Calculated properties

Task: estimate the r2SCAN+SOC result for the (11-20) surface plane of Hf2S in #164 (thickness t = 6.8 Å).
Answer: calculated band gap 0.00 eV

Q: What does PBEsol+D3 give for the (010) surface plane of Ag2ZnIn2S5 in #8 (thickness t = 6.0 Å) (remark: doubtful: it includes the strain energy of another functional's geometry)?
A: The surface energy is 0.78 J/m².